Task: estimate the r²SCAN result for ScMg₂Ag (space group Cmcm, #63).
Answer: V/N 21.2 Å³ per atom

Task: estimate the r²SCAN+U result for Fe(NH₃)₂PO₄ (space group P2₁/c, #14).
Answer: V/N 8.8 Å³ per atom

Q: What does r²SCAN give for Cs₂PdNp₃O₁₂ (space group R3̄m, #166)?
A: The V/N is 17.4 Å³ per atom.

Task: estimate the r²SCAN+rVV10 result for K₄Pa₃USe₈ (space group R3̄m, #166).
Answer: V/N 29.1 Å³ per atom

Q: What does r²SCAN+rVV10 give for CsBeScSe₃ (space group Cmcm, #63)?
A: The V/N is 26.2 Å³ per atom.

Q: What does r²SCAN give for PtCu₅Zn₆ (space group Cmmm, #65)?
A: The V/N is 12.8 Å³ per atom.

Task: estimate the r²SCAN result for ZrTiCN (space group R3m, #160).
Answer: V/N 11.2 Å³ per atom

Q: What does r²SCAN give for CrNiRh₄Ga₂ (space group P4/mmm, #123)?
A: The V/N is 13.3 Å³ per atom.